When 1T-ZrTe2 (P-3m1) (+2% uniaxial strain along [11-20]) is calculated with r²SCAN, the density of states within about 0.2 eV of the Fermi level is 0.210 states/eV per atom and the mean Fermi velocity is 3.687 10⁵ m/s. When Ge1 Hf2 Pt1 (#11) (on the lattice of Hf2CoGe) is calculated with vdW-DF3-opt1, the density of states within about 0.2 eV of the Fermi level is 0.612 states/eV per atom. We ran r²SCAN on Ge4 Pd1 Sc5 (#123) and found that its volume is 18.6 Å³ per atom. When Nb1 Pt1 (#129) is calculated with HSE, the calculated band gap is 0.00 eV. In experiments on Nb1 Pt1 (phase not stated), the band gap is 0 eV (a metal, no gap).